First-principles data

Formula  Symmetry  Case  Functional  Remark  Result
amorphous InGaZnO$_{4}$ quenched at 3 K/ps  -  O atom (bonded to 2 In and 2 Ga; to 1 In and 2 Ga without the defect; 3.13 Å from the defect) at an O vacancy holding one H (charge +1; as H on metal; the missing O was bonded to 2 In, 1 Ga and 1 Zn; nearest metals In at 2.1 Å, Zn at 2.2 Å, Ga at 2.2 Å, In at 2.8 Å and Ga at 3.3 Å)  LAK on r2SCAN geometries  such values missed their lab check; a learned potential made the glass; includes a lasting rearrangement of the glass  ¹⁷O quadrupole coupling constant (C_Q) 2.53 MHz
F-terminated amorphous Al$_{2}$O$_{3}$ (7.2 F nm⁻²)  -  C atom (bonded to H and 2 O) of intact adsorbed HCOOH, coverage 0.90 per nm²  PBEsol ΔSCF on r2SCAN+rVV10 geometries  its lab check passed, but had no case like this; one small patch, and a learned potential made the glass; the surface is metastable, as it has a lower form; less sure, as electrons probably drifted into a level that the hole pulls down  C 1s XPS binding energy referred to the vacuum level of the surface before adsorption and calibrated to a single measured peak 296.39 eV
the reaction SiH2N(CH3)2* → SiHN(CH3)2* + H* on Ni/Si-terminated NiSi(111)  -  -  rev-vdW-DF2  not checked against measurements  ΔE$_{rxn}$ (species adsorbed separately) -0.47 eV
3C-CSi  F$\bar{4}$3m  C-site W (WC), charge +4, W relaxed off the site, like an interstitial beside a vacancy, no free-carrier scattering, 1e20 defects/cm³  r2SCAN + T-matrix and Boltzmann transport  this method missed its lab check on dopants that give free carriers; the defect's scattering is probably a little low; may not be converged in the phonon mesh  lattice thermal conductivity (LTC) at T = 200 K 125 W/m-K; lattice thermal conductivity (LTC) at T = 400 K 91.1 W/m-K; lattice thermal conductivity (LTC) at T = 600 K 73.9 W/m-K
wurtzite GaN with Sr on 25% of the cation sites and Sn on 25% of the cation sites  -  stress-free, one quasi-random Ga24Sr12Sn12N48 cell  HSE06 hybrid DFT  not checked against measurements  basal-plane static dielectric constant at fixed strain 12.42; ε$_{33}$^S (static) 13.92
an isolated pair of neutral Si and Pd atoms  -  lowest electronic state found, relative to the separate atoms  scalar-relativistic MP2  not checked against measurements  interaction energy at a separation of 0.5 Å 1202.7 eV; interaction energy at a separation of 0.6 Å 686.2 eV; interaction energy at a separation of 0.7 Å 417.3 eV; interaction energy at a separation of 0.9 Å 162.2 eV; interaction energy at a separation of 1 Å 98.02 eV; interaction energy at a separation of 1.1 Å 58.92 eV
Σ3 (111)[1-10] symmetric tilt grain boundary in bcc W  -  pulled along its normal at 0 K with the lateral lattice held, 30-site bicrystal 4.5 Å across at its narrowest with boundaries 14 Å apart, 520 eV cutoff, strain counted from the clean bicrystal's length  r2SCAN meta-GGA  -  distance between the W-W neighbours that the load stretches most (at 0% strain) 2.90 Å; maximum void radius (center to nearest nucleus) at 0% strain 2.2 Å
reaction Mo((CH3)3CN)2(NH)* → Mo((CH3)3CN)2* + NH* on Mo/N-terminated β-Mo2N(001)  -  -  RPBE//rev-vdW-DF2  this method puts whole depositions too far uphill; the program warned about an electronic state  ΔE$_{rxn}$ (species adsorbed separately) -0.32 eV
amorphous SiO$_{2}$ surface with 4.1 fluorine atoms per square nanometer  -  etch step (*O)SiF3 + CH3F(g) → *OCH3 + SiF4(g) (CH3F breaking the last Si-O back bond; once the site has reacted with 1 HF), at the Si that starts bonded to F at 1.56, F at 1.57, F at 1.57 and O at 1.61 Å, whose 1.61 Å bond breaks, 1.45 nm² cell  r2SCAN+rVV10  this method missed its lab check on barriers; one patch of a glass that a learned potential made; one site of one small amorphous model; the surface is metastable, as it has a lower form  activation energy from the adsorbed state 2.18 eV; transition-state energy minus the sum of the isolated reactant energies 1.96 eV; transition-state energy relative to the adsorbed products 2.43 eV; overall energy barrier (largest increase from any state to a subsequent one, including desorption) 2.18 eV
AsGa  -  missing As atom (VAs), charge +2, spin 1/2, about C3v symmetry, nucleus: Ga with 3 As at 2.41 to 2.42 Å, with the most spin, mean of 3 alike  HSE06 hybrid DFT  this charge is never the stable one; the isotropic part lacks core polarization  smallest-magnitude principal value of the ⁶⁹Ga hyperfine tensor 71.7 MHz; intermediate-magnitude principal value of the ⁶⁹Ga hyperfine tensor 72.0 MHz; gallium-69 hyperfine parameter along the principal axis of strongest coupling 167 MHz
isolated system of one neutral osmium atom and one neutral gold atom  -  lowest electronic state found, head-on collision, by centre-of-mass energy  scalar-relativistic CCSD(T)  not checked against measurements; lacks spin-orbit coupling, which matters here  minimum approach distance at an energy of 10 eV 1.744 Å; minimum approach distance at an energy of 30 eV 1.520 Å; minimum approach distance at an energy of 100 eV 1.253 Å
gaseous Mn(OAc)2  -  name: bis(acetato)manganese  binary-encounter-Bethe (BEB) theory on Hartree-Fock orbitals with an ωB97M-V threshold  not checked against measurements; Hartree-Fock's electronic state may differ from DFT's  total electron-impact ionization cross section at 10 eV 0.0176 Å²; total electron-impact ionization cross section at 12 eV 0.161 Å²; total electron-impact ionization cross section at 15 eV 0.928 Å²; total electron-impact ionization cross section at 20 eV 3.63 Å²; total electron-impact ionization cross section at 30 eV 8.78 Å²; total electron-impact ionization cross section at 50 eV 13.9 Å²
isolated system of one neutral silicon atom and one neutral platinum atom  -  lowest electronic state found, relative to the separate atoms  scalar-relativistic r2SCAN  not checked against measurements  interaction energy at a separation of 0.25 Å 10163.6 eV; interaction energy at a separation of 0.3 Å 6501.3 eV; interaction energy at a separation of 0.35 Å 4369.8 eV; interaction energy at a separation of 0.4 Å 3041.7 eV; interaction energy at a separation of 0.45 Å 2161.1 eV; interaction energy at a separation of 0.5 Å 1561.5 eV
CH$_{2}$CHCHCH$_{2}$ adsorbed on Al-terminated theta-CuAl$_{2}$(001)  -  -  detailed balance with unit sticking on optB88-vdW//rev-vdW-DF2  the same calculation in rev-vdW-DF2 missed its lab check on binding energies  base-10 logarithm of the desorption rate constant in s⁻¹ at 200 °C -1.4; base-10 logarithm of the desorption rate constant in s⁻¹ at 300 °C 2.1; base-10 logarithm of the desorption rate constant in s⁻¹ at 400 °C 4.6
gas-phase reaction IrHCl2 → IrCl + HCl  -  -  r2SCAN-D4//PBE0-D3(BJ)  not checked against measurements; spin-orbit coupling is treated only roughly  reaction enthalpy at 298 K 270.0 kJ mol⁻¹
Al guest atoms at the symmetric (10$\bar{1}$3)[1$\bar{2}$10] tilt boundary of hcp Ru  -  substituting for Ru, 2.25 solute atoms per nm²  r2SCAN + Landauer transport  this method missed its lab check on pure metals' clean boundaries; may not be converged  solute contribution to the specific grain boundary resistance 0.159 fΩ m²; area-specific resistance 0.477 fΩ m²; average probability of electron reflection 45.6 %; Landauer conductance per unit area 0.9558 ×10¹⁵ S/m²
nitrogen-on-oxygen substitutional defect in amorphous indium-gallium-zinc oxide (In:Ga:Zn molar ratio of 4:1:1)  -  -  HSE06 (relaxed in HSE06)  a learned potential made the glass; not checked against measurements, and a related check on crystals missed; the sites that gave a value needn't be typical  standard deviation σ of the site-resolved reaction energies for filling oxygen vacancies of charge +2 from ½N$_{2}$ to give defects of charge -1 with the Fermi level at the bottom of the conduction band 0.59 eV
native copper oxide modeled as Cu$_{2}$O(100) with 5.6 bridging OH nm⁻²  -  reaction O-H* + Ta(NMe2)5 → O-Ta(NMe2)4* + HNMe2 (Ta(NMe2)5 = pentakis(dimethylamido)tantalum), 1.43 nm² cell  r2SCAN+rVV10  -  q$_{Bader}$ of the reacting O atom at the transition state -1.23 e; q$_{Bader}$ of the reacting H atom at the transition state 0.56 e; q$_{Bader}$ of the reacting Ta atom at the transition state 2.71 e; q$_{Bader}$ of the reacting N atom at the transition state -1.23 e
breakup of the loosely bound anionic complex HfF$_{2}$(NH$_{3}$)⁻ into free F⁻ and neutral HfF(NH$_{3}$) in vacuum  -  -  ωB97M-V//ωB97X-D3(BJ)  not checked against measurements  dissociation energy at 0 K 3.55 eV
slab of Al$_{0.25}$Ga$_{0.75}$N with Si$_{3}$N$_{4}$-covered polar faces  -  N atom (bonded to 1 N at 1.61 Å and 2 Si at 1.69 to 1.78 Å; 0.0 Å from the defect's centre; 3.5 Å into the amorphous Si3N4 from the interface at the metal face (0001) of Al0.25Ga0.75N) at an N dangling bond (backed by two Si) (charge +1; 3.5 Å into the amorphous Si3N4 from the interface at the metal face (0001) of Al0.25Ga0.75N) in a stack  PBEsol ΔSCF on HSE06 geometries  atoms' shifts narrowly missed their lab check; one small model of the interface; includes this model's interface dipole  N 1s core-level shift relative to the mean binding energy inside defect-free Al$_{0.25}$Ga$_{0.75}$N 1.33 eV; N 1s initial-state shift with respect to the average binding energy in the interior of the Al$_{0.25}$Ga$_{0.75}$N without the defect 1.14 eV; contribution of final-state effects to the nitrogen 1s XPS peak shift from the mean position inside the Al$_{0.25}$Ga$_{0.75}$N without the defect 0.19 eV
CHf$_{2}$Pb MAX phase  -  -  r2SCAN meta-GGA  not checked against measurements  S$_{F}$, summed over both spins 23.1 Å⁻²; mean Fermi velocity v$_{F}$ 7.70 ×10⁵ m/s; density of states at the Fermi level 0.369 states/(eV atom)
a-GaZnO (Ga:Zn = 1:5)  -  O atom (bonded to 4 Zn; 3.16 Å from the defect) at an O vacancy holding two H (charge 0; as two H on metals; the missing O was bonded to 4 Zn; nearest metals Zn at 1.7 Å, Zn at 1.8 Å, Zn at 2.8 Å, Zn at 2.9 Å and Zn at 3.7 Å)  r2SCAN meta-GGA  such values missed their lab check; a learned potential made the glass  ¹⁷O quadrupole coupling constant (C_Q) -2.80 MHz; asymmetry η$_{Q}$ of the quadrupole coupling tensor 0.55
Al$_{7}$N$_{8}$Sc  Cm  Sc-site W (WSc), an ordered alloy, in the growth that favours it most, with chemical potentials relative to the elements of 0 eV for W and -3.33 eV for Sc  r2SCAN with HSE06 band edges  the host itself is unstable; the chemical potentials are unsure; an unsure finite-size correction; not checked against measurements  energy of formation for net charge +3 with the electron chemical potential at the VBM -5.86 eV; energy of formation for net charge -3 with the electron chemical potential at the VBM 18.78 eV
GaEt3 adsorbed on Si(100)-(2×1), with one NH2 and one H on each dimer, and every NH2 on the same side of the row  -  coverage 0.85 per nm², intact  r2SCAN+rVV10  -  shortest Ga_ads–N_surf bond distance 2.17 Å; largest Ga-C bond length change upon adsorption 0.032 Å